Simulation summary

We ran MACE-MPA-0 (machine-learned potential) on BaSrRu2O6 (P4/mmm, tetragonal) and found that its Voigt–Reuss–Hill shear modulus is 58.91 GPa, its isotropic Young's modulus in the Voigt–Reuss–Hill (VRH) scheme is 157.9 GPa, its C11 is 225.9 GPa, its C12 is 135.0 GPa, its C13 is 131.8 GPa and its C33 is 232.3 GPa.
We ran TPSS on PbSi2CGe2 (Imm2, orthorhombic) and found that its DOS near EF (about ±0.2 eV) is 0.343 states/eV per atom.
When Cd2PH (P-6m2) (at 6 GPa) is calculated with r2SCAN, the unit-cell parameter a is 4.228 Å, the length of lattice vector c is 4.953 Å, the calculated density is 5.561 g/cm3, the ⟨dNN⟩ is 2.441 Å and the ⟨dNN⟩ (Cd site, 5-fold coordination) is 2.455 Å.
We ran LDA on Cu2V3S6Te (P-62m, hexagonal) and found that its heat of formation is -0.9 eV/atom.
When Sr2HfZrO6 (P4/mmm, tetragonal) is calculated with r2SCAN, the average electron effective mass is 0.52 m_e.
We ran LDA on SnGeSiN4 (P21/m, monoclinic) (-1% biaxial strain in the (001) plane) and found that its mean atomic volume is 13 Å³ per atom.
We ran GFN1-xTB (tight binding) on Al2PAs (P3m1) and found that its incompressibility is 68 GPa.
When δ-WN (+1.5% uniaxial strain along [11-20], other dimensions held) is calculated with PBE, the ⟨dNN⟩ is 2.204 Å, the shortest W nearest-neighbour distance is 2.204 Å and the longest W bond length in the first coordination shell is 2.215 Å.
We ran r2SCAN on Hf4Sn2SiGeO16 (P-4m2, tetragonal) (-1.6% uniaxial strain along [110]) and found that its avg. transverse strain εT is 0.634 %.
We ran r2SCAN+D3(BJ) on Cd3Bi2S2Cl8 (C2/m, monoclinic) and found that its average electron effective mass is 0.81 m_e.
We ran revTPSS on lautite (CuAsS) (+1% biaxial strain in the (001) plane) and found that its DOS near EF (about ±0.4 eV) is 0.102 states/eV per atom.
When Sb2STe2 (R3m) (at 1.5 GPa) is calculated with PBE+D3, the mean atomic volume is 29 Å³ per atom.